DFT results

Q: What does HSE give for a complex of one oxygen vacancy and 2 fluorine atoms near the interface of orthorhombic-phase HfO2(100) on amorphous SiO2 (within orthorhombic-phase HfO2 at a distance of 0.7 Å from interface 1) (remark: one site in one model; includes a wider rearrangement of the stack; this method missed its lab check)?
A: The CTL (+1/0) relative to the o-HfO2 VBM is 1.75 eV and the CTL (0/-2) relative to the o-HfO2 VBM is 6.00 eV.